compound, space group, case, functional, result, expt.
SeTa2, "P4/nmm, No. 129", -3% biaxial strain in the (001) plane, rVV10, density of states N(E) averaged over approximately E_F ± 0.2 eV 0.761 states/eV per atom; E_strained − E_unstrained 32.32 meV atom⁻¹; average in-plane stress (tensile positive) -8.662 GPa, -
CsCl-type ruthenium monoaluminide, -, -0.8% biaxial strain in the (110) plane, r²SCAN, density of states N(E) averaged over approximately E_F ± 0.2 eV 0.737 states/eV per atom; ⟨v_F⟩ 5.923 10⁵ m/s; E_strained − E_unstrained 2.311 meV atom⁻¹; average in-plane stress (tensile positive) -3.596 GPa, -
Au5Al, P4/mmm, -, MS-B86bl, density of states N(E) averaged over approximately E_F ± 0.2 eV 0.275 states/eV per atom, -
L12 FePd3, -, -2.4% uniaxial strain along [110], LDA, density of states N(E) averaged over approximately E_F ± 0.2 eV 1.035 states/eV per atom; ⟨v_F⟩ 2.558 10⁵ m/s; spin polarisation near the Fermi level -55.10 %; largest atomic spin magnetic moment 3.203 μ_B; E_strained − E_unstrained 6.848 meV atom⁻¹; uniaxial tensile stress (negative in compression) -6.838 GPa, "unstrained FePd3 (Pm-3m): ordered moment 2.86 μB (for Fe, ordered alloy, neutron diffraction)"